DFT results

Within r2SCAN meta-GGA, Ca3Ni6SiB2 (R-3m, No. 166) is found to have a density of states at the Fermi level of 0.39 per eV per atom. Within r2SCAN meta-GGA, BaRh2GaGe (I4mm, No. 107) is found to have a density of states at the Fermi level of 0.34 per eV per atom. Within r2SCAN meta-GGA, CoRh2Te4 (C2/m, No. 12) is found to have a density of states at the Fermi level of 0.26 per eV per atom. Within r2SCAN meta-GGA, La4IrPd2 (C2/m, No. 12) is found to have a density of states at the Fermi level of 0.75 per eV per atom. Within r2SCAN meta-GGA, Sr8Ca2Ag (Immm, No. 71) is found to have a density of states at the Fermi level of 0.72 per eV per atom. Sc3CuAu2 (P4/mmm) was studied in r2SCAN meta-GGA, where its density of states at the Fermi level equals 0.60 per eV per atom. Y2NiCu2 (C2/m, No. 12) was studied in r2SCAN meta-GGA, where its density of states at the Fermi level equals 0.58 per eV per atom. Within r2SCAN meta-GGA, Au5ZnSn (P4/mmm, No. 123) is found to have a density of states at the Fermi level of 0.32 per eV per atom. Pa8TiS17 (C2/m, No. 12) was studied in r2SCAN meta-GGA, where its density of states at the Fermi level equals 0.33 per eV per atom. Y8C3O2 (C2/m) was studied in r2SCAN meta-GGA, where its density of states at the Fermi level equals 0.48 per eV per atom. Within r2SCAN meta-GGA, Fe3AlGe (R-3m, No. 166) is found to have a density of states at the Fermi level of 0.30 per eV per atom. Sc2CO (C2/c, No. 15) was studied in r2SCAN meta-GGA, where its density of states at the Fermi level equals 0.026 per eV per atom. Within r2SCAN meta-GGA, NiRuZnSn (F-43m, No. 216) is found to have a density of states at the Fermi level of 0.46 per eV per atom. Within r2SCAN+rVV10, Co2Se (Cmcm, No. 63) is found to have a density of states at the Fermi level of 0.75 per eV per atom. Within r2SCAN meta-GGA, Ni14ZnGa (Amm2, No. 38) is found to have a density of states at the Fermi level of 1.03 per eV per atom. Within r2SCAN meta-GGA, YRh2Pt3 (Cmmm, No. 65) is found to have a density of states at the Fermi level of 0.67 per eV per atom. Within r2SCAN meta-GGA, Sr2CaSn6 (C2/m) is found to have a density of states at the Fermi level of 0.41 per eV per atom. GdNiIn2 (Cmcm, No. 63) was studied in r2SCAN meta-GGA, where its density of states at the Fermi level equals 0.42 per eV per atom. Ba4GeSeBr2 (P2/m, No. 10) was studied in r2SCAN+rVV10, where its density of states at the Fermi level equals 0.097 per eV per atom. Np3Se4 (I-43d, No. 220) was studied in r2SCAN meta-GGA, where its density of states at the Fermi level equals 0.45 per eV per atom. Mn2HfTaO8 (Cmmm, No. 65) was studied in r2SCAN+U, where its density of states at the Fermi level equals 0.15 per eV per atom. Within r2SCAN meta-GGA, TaNb4C4 (I4/m, No. 87) is found to have a density of states at the Fermi level of 0.34 per eV per atom. Sr2CeI6 (C2/m, No. 12) was studied in r2SCAN+rVV10, where its density of states at the Fermi level equals 0.43 per eV per atom. Within r2SCAN meta-GGA, Sc12Mn5C15 (P-62m, No. 189) is found to have a density of states at the Fermi level of 0.38 per eV per atom. MgPd5 (Cmmm, No. 65) was studied in r2SCAN meta-GGA, where its density of states at the Fermi level equals 1.01 per eV per atom. MgMo4Rh5 (P4/mmm, No. 123) was studied in r2SCAN meta-GGA, where its density of states at the Fermi level equals 0.53 per eV per atom. CaIrZnSi2 (I-4m2, No. 119) was studied in r2SCAN meta-GGA, where its density of states at the Fermi level equals 0.49 per eV per atom. MnPd7Te2 (I4/mmm) was studied in r2SCAN meta-GGA, where its density of states at the Fermi level equals 0.53 per eV per atom. Within r2SCAN meta-GGA, VRhAl5 (P4/mmm, No. 123) is found to have a density of states at the Fermi level of 0.38 per eV per atom. Pd8In2Ga (Immm, No. 71) was studied in r2SCAN meta-GGA, where its density of states at the Fermi level equals 0.29 per eV per atom. Within r2SCAN+rVV10, KFeP (P4/nmm, No. 129) is found to have a density of states at the Fermi level of 0.56 per eV per atom. LaNiGe2 (Cmcm) was studied in r2SCAN meta-GGA, where its density of states at the Fermi level equals 0.45 per eV per atom.